Computed values

formula & space group & system & theory & remark & result \\
\hline
GaRhHfMg & F$\bar{4}$3m & neutral Ga vacancy (V$_{\mathrm{Ga}}$), 32 atoms per supercell & DFT (PBEsol) & - & average DOS within approximately ±0.4 eV of the Fermi level 0.497 states/eV per atom \\
V$_{3}$NbS$_{8}$ & Imm2 & - & r²SCAN+D3(BJ) & - & average DOS within approximately ±0.4 eV of the Fermi level 0.303 states/eV per atom; spin polarisation of the electronic states near the Fermi level -46.16 %; largest local spin magnetic moment μ$_{spin}$ 1.155 μ_B \\
In3GaS4Te2 & Cm & neutral In vacancy (site 3 of 3), 30-atom cell & hybrid DFT (HSE06) & doubtful: a missing or small moment may come from starting with too little spin, or none & average DOS within approximately ±0.4 eV of the Fermi level 0.110 states/eV per atom \\
GaRh$_{5}$Mg$_{2}$B$_{2}$ & P4/mbm & C on the B site (C$_{\mathrm{B}}$), 1 out of 8 & HISS & - & average DOS within approximately ±0.4 eV of the Fermi level 0.183 states/eV per atom \\
V2MoIr & Fm-3m & Sn substituting for V, 1 in 16 & BEEF-vdW & - & average DOS within approximately ±0.4 eV of the Fermi level 1.141 states/eV per atom \\
Ti5As3 & P63/mcm & - & DFT (PBEsol) & - & average DOS within approximately ±0.4 eV of the Fermi level 0.911 states/eV per atom \\
Ga$_{4}$Rh$_{3}$IrLa$_{2}$ & C222 & Sr on the La site (Sr$_{\mathrm{La}}$), 1 out of 6 & r²SCAN+SOC & - & average DOS within approximately ±0.4 eV of the Fermi level 0.460 states/eV per atom \\
Al$_{2}$PtRh & Cmmm & neutral Pt vacancy (V$_{\mathrm{Pt}}$), 32 atoms per supercell & MS-PBEl & - & average DOS within approximately ±0.4 eV of the Fermi level 0.305 states/eV per atom \\